1. LiCrHfS4 (Imma, #74): DFT (r2SCAN) net magnetic moment μ 0.00 Bohr magnetons per atom
2. EuCo5 (P6/mmm, #191): DFT (r2SCAN) maximum local moment m_max 6.73 Bohr magnetons, spontaneous magnetization 0.21 T, abs((N_↑ − N_↓)/(N_↑ + N_↓)) at EF 76 %, lowest energy among non-FM spin configurations, referenced to FM -91.2 meV per magnetic atom